Task: estimate the the study of adsorption in HSE06 (starting from r2SCAN+rVV10's structures) result for Ag₂HgGeSe₃S (010) in Cm, #8.
Answer: adsorption energy E_ads of CO calculated with the HSE06 hybrid functional -0.19 eV

Q: What does the study of adsorption in HSE06 (starting from r2SCAN+rVV10's structures) give for the (010) surface of YInTe3 in Ama2?
A: The adsorption energy E_ads of CO calculated with the HSE06 hybrid functional is 0.01 eV.